First-principles data

Calculations on Ga4PBi3 (P-43m) with DFT-PBEsol yield an electronic density of states near the Fermi level (within about 0.4 eV) of 0.125 states/eV per atom, a G_VRH of 22.99 GPa, an aggregate Young's modulus Y (VRH) of 59.57 GPa, a second-order elastic constant C11 of 71.64 GPa, a second-order elastic constant C12 of 37.08 GPa and a second-order elastic constant C44 of 27.83 GPa.